First-principles data

We ran r²SCAN ΔSCF on r²SCAN+rVV10 geometries on a surface Hf atom (bonded to 6 O, and to S of the adsorbate; 3.3 Å below the adsorbate-free surface's top heavy atom) beside intact adsorbed MeSH on amorphous HfO2 with 6.7 OH per nm² (coverage 0.84 per nm²) (remark: its lab check passed, but had no case like this; one small patch, and a learned potential made the glass; its calibration, in a metal, may not carry over; less sure for a transition metal in a compound) and found that its Hf 4f7/2 core-level binding energy (CLBE, from the surface's pre-adsorption vacuum level, aligned to one measured peak) is 20.73 eV. When a Hf atom (in C6H15HfO3; bonded to 3 O, and to 2 O of the surface) of the adsorbed product of the step O-H* + Hf(OEt)4 → O-Hf(OEt)3* + EtOH on (101) surface of α-cristobalite SiO2 with a single-silanol density of 4.9 nm⁻² (areal coverage of 0.61 per square nanometer) is calculated with HSE06 ΔSCF on r²SCAN+rVV10 geometries (remark: its lab check passed, but had no case like this; its calibration, in a metal, may not carry over; the product may have lower forms; less sure for a transition metal in a compound), the Hf 4f7/2 core-level binding energy (CLBE, from the surface's pre-adsorption vacuum level, aligned to one measured peak) is 21.74 eV.